Simulation summary

crystal	system	functional	remark	result
hydroxylated monoclinic HfO2(001), with 7.6 bridging OH per nm², then modified (added HCl: 0.9 per nm²)	recoil ejection of Cl from the surface, kick along the outward normal to the Cl atom, which has 1 Cl-Hf bond to the surface and is outermost, 1.06 nm² cell at 0 K	HSE06 on r2SCAN geometries	not checked against measurements	unrelaxed binding energy of Cl (cost of removal as a neutral atom, all atoms fixed) 5.57 eV
Si0.5Ge0.5(100)-(2 × 1) with singly H-capped dimer atoms and 4.9 × 10¹⁴ cm⁻² of H replaced by Cl	recoil ejection of GeCl from the surface, kick along the outward normal to the group GeCl as a whole, which has 2 Ge-Si and 1 Ge-Ge bonds to the surface and whose Ge lies 2.10 Å below the highest atom, 1.22 nm² cell at 0 K	PBEsol on r2SCAN geometries	not checked against measurements	unrelaxed removal energy of neutral GeCl (all atoms fixed) 5.18 eV
initially clean GaAs(110) with 1.5 Cl atoms added per nm²	recoil ejection of GaCl from the surface, kick along the outward normal to the group GaCl as a whole, which has 3 Ga-As bonds to the surface and whose Ga lies 1.79 Å below the highest atom, 1.35 nm² cell at 0 K	HSE06 on r2SCAN geometries	not checked against measurements	unrelaxed removal energy of neutral GaCl (all atoms fixed) 3.51 eV
(110) surface of molybdenum, initially bare, with 4.8 sulfur atoms added per square nanometer	recoil ejection of Mo from the surface, kick along the outward normal to the Mo atom, which has 10 Mo-Mo and 1 Mo-S bonds to the surface and lies 1.83 Å below the highest atom, 0.84 nm² cell at 0 K	PBEsol on r2SCAN geometries	the same calculation in r2SCAN missed its lab check on differences between elements' cohesive energies	unrelaxed binding energy of Mo (cost of removal as a neutral atom, all atoms fixed) 8.81 eV